Calculated properties

compound & space group & case & method & remark & volume [Å³/atom] \\
\hline
Sn3Si3C4Ge2 & Cm & +1.6% biaxial strain in the (001) plane & DFT (PBEsol) & - & 16.7 \\
PdS$_{2}$Br$_{6}$ & P$\bar{1}$ & - & HSE06+D3 & doubtful: it relaxed to a cell whose proportions differ from the given one's by over 8% & 30.5 \\